Computed values

With DFT (r2SCAN), we obtain for Ac3 N5 P1 (I4/mcm, #140) an intraband plasma frequency of 1.85 eV, a root-mean-square Fermi velocity of 2.61 ×10⁵ m/s, a resistivity–mean free path product (ρλ) of 42.7 ×10⁻¹⁶ Ω m², a lowest free-carrier plasma energy of 1.27 eV, a maximum plasma frequency of 2.08 eV and a ρλ along the most favorable axis of 36.9 ×10⁻¹⁶ Ω m².
Calculations on Co1 Fe1 Si2 (Cm, #8) with DFT (r2SCAN) yield an intraband plasma frequency of 2.78 eV, a root-mean-square Fermi velocity of 2.70 ×10⁵ m/s, a resistivity–mean free path product (ρλ) of 21.4 ×10⁻¹⁶ Ω m², a lowest free-carrier plasma energy of 1.52 eV, a maximum plasma frequency of 3.27 eV and a ρλ along the most favorable axis of 14.7 ×10⁻¹⁶ Ω m².
With DFT (r2SCAN), we obtain for Au4 Ca1 Mg1 Y2 (R-3m, #166) an intraband plasma frequency of 4.79 eV, a root-mean-square Fermi velocity of 6.10 ×10⁵ m/s, a resistivity–mean free path product (ρλ) of 14.2 ×10⁻¹⁶ Ω m², a lowest free-carrier plasma energy of 4.69 eV, a maximum plasma frequency of 4.98 eV and a ρλ along the most favorable axis of 13.6 ×10⁻¹⁶ Ω m².
With DFT (r2SCAN), we obtain for Fe3 Sb8 Zn1 (P2/m, #10) an intraband plasma frequency of 2.99 eV, a root-mean-square Fermi velocity of 4.89 ×10⁵ m/s, a resistivity–mean free path product (ρλ) of 28.9 ×10⁻¹⁶ Ω m², a lowest free-carrier plasma energy of 1.88 eV, a maximum plasma frequency of 4.31 eV and a ρλ along the most favorable axis of 15.0 ×10⁻¹⁶ Ω m².
Calculations on Bi1 Ca1 Zr1 (I4/mmm, #139) with r2SCAN+rVV10 yield an intraband plasma frequency of 3.16 eV, a root-mean-square Fermi velocity of 3.74 ×10⁵ m/s, a resistivity–mean free path product (ρλ) of 21.5 ×10⁻¹⁶ Ω m², a lowest free-carrier plasma energy of 1.62 eV, a maximum plasma frequency of 3.70 eV and a ρλ along the most favorable axis of 15.9 ×10⁻¹⁶ Ω m².
Calculations on Y3Al2Ge4 (P-1) with DFT (r2SCAN) yield an intraband plasma frequency of 3.22 eV, a root-mean-square Fermi velocity of 4.59 ×10⁵ m/s, a resistivity–mean free path product (ρλ) of 23.8 ×10⁻¹⁶ Ω m², a lowest free-carrier plasma energy of 2.58 eV, a maximum plasma frequency of 3.90 eV and a ρλ along the most favorable axis of 16.9 ×10⁻¹⁶ Ω m².
With DFT (r2SCAN), we obtain for As4 Mg3 Ni4 (Immm, #71) an intraband plasma frequency of 3.56 eV, a root-mean-square Fermi velocity of 4.13 ×10⁵ m/s, a resistivity–mean free path product (ρλ) of 16.8 ×10⁻¹⁶ Ω m², a lowest free-carrier plasma energy of 2.56 eV, a maximum plasma frequency of 4.19 eV and a ρλ along the most favorable axis of 12.3 ×10⁻¹⁶ Ω m².
With DFT (r2SCAN), we obtain for Cu1 Ga4 Ni2 Y1 (R-3m, #166) an intraband plasma frequency of 5.24 eV, a root-mean-square Fermi velocity of 6.08 ×10⁵ m/s, a resistivity–mean free path product (ρλ) of 11.5 ×10⁻¹⁶ Ω m², a lowest free-carrier plasma energy of 3.56 eV, a maximum plasma frequency of 5.90 eV and a ρλ along the most favorable axis of 9.45 ×10⁻¹⁶ Ω m².
With DFT (r2SCAN), we obtain for La6 Pd1 Zn2 (P-62m, #189) an intraband plasma frequency of 2.35 eV, a root-mean-square Fermi velocity of 2.55 ×10⁵ m/s, a resistivity–mean free path product (ρλ) of 24.8 ×10⁻¹⁶ Ω m², a lowest free-carrier plasma energy of 2.00 eV, a maximum plasma frequency of 2.94 eV and a ρλ along the most favorable axis of 15.6 ×10⁻¹⁶ Ω m².
Calculations on La6 Pt1 Rh2 Ru1 (R3, #146) with DFT (r2SCAN) yield an intraband plasma frequency of 2.37 eV, a root-mean-square Fermi velocity of 3.68 ×10⁵ m/s, a resistivity–mean free path product (ρλ) of 34.2 ×10⁻¹⁶ Ω m², a lowest free-carrier plasma energy of 2.25 eV, a maximum plasma frequency of 2.61 eV and a ρλ along the most favorable axis of 28.6 ×10⁻¹⁶ Ω m².
Calculations on C4 O2 Ti9 (P-3c1, #165) with DFT (r2SCAN) yield an intraband plasma frequency of 2.20 eV, a root-mean-square Fermi velocity of 1.76 ×10⁵ m/s, a resistivity–mean free path product (ρλ) of 19.8 ×10⁻¹⁶ Ω m², a lowest free-carrier plasma energy of 2.19 eV, a maximum plasma frequency of 2.23 eV and a ρλ along the most favorable axis of 19.6 ×10⁻¹⁶ Ω m².
Calculations on Au1 Ru1 Ta1 (I4mm, #107) with DFT (r2SCAN) yield an intraband plasma frequency of 0.99 eV, a root-mean-square Fermi velocity of 2.60 ×10⁵ m/s, a resistivity–mean free path product (ρλ) of 152 ×10⁻¹⁶ Ω m², a lowest free-carrier plasma energy of 0.94 eV, a maximum plasma frequency of 1.09 eV and a ρλ along the most favorable axis of 143 ×10⁻¹⁶ Ω m².
Calculations on B4 Fe3 (Immm, #71) with DFT (r2SCAN) yield an intraband plasma frequency of 3.51 eV, a root-mean-square Fermi velocity of 3.74 ×10⁵ m/s, a resistivity–mean free path product (ρλ) of 15.7 ×10⁻¹⁶ Ω m², a lowest free-carrier plasma energy of 1.72 eV, a maximum plasma frequency of 4.89 eV and a ρλ along the most favorable axis of 8.24 ×10⁻¹⁶ Ω m².
Calculations on Ga1 Ti3 (Pmmn, #59) with DFT (r2SCAN) yield an intraband plasma frequency of 2.00 eV, a root-mean-square Fermi velocity of 1.92 ×10⁵ m/s, a resistivity–mean free path product (ρλ) of 25.4 ×10⁻¹⁶ Ω m², a lowest free-carrier plasma energy of 1.84 eV, a maximum plasma frequency of 2.25 eV and a ρλ along the most favorable axis of 19.7 ×10⁻¹⁶ Ω m².
Calculations on Cl12 Na1 Pu5 (C2/m, #12) with r2SCAN+rVV10 yield an intraband plasma frequency of 0.40 eV, a root-mean-square Fermi velocity of 0.45 ×10⁵ m/s, a resistivity–mean free path product (ρλ) of 155 ×10⁻¹⁶ Ω m², a lowest free-carrier plasma energy of 0.24 eV, a maximum plasma frequency of 0.52 eV and a ρλ along the most favorable axis of 103 ×10⁻¹⁶ Ω m².
With DFT (r2SCAN), we obtain for B6 Ce1 Co12 (R-3m, #166) an intraband plasma frequency of 2.44 eV, a root-mean-square Fermi velocity of 2.20 ×10⁵ m/s, a resistivity–mean free path product (ρλ) of 21.9 ×10⁻¹⁶ Ω m², a lowest free-carrier plasma energy of 2.02 eV, a maximum plasma frequency of 2.63 eV and a ρλ along the most favorable axis of 20.8 ×10⁻¹⁶ Ω m².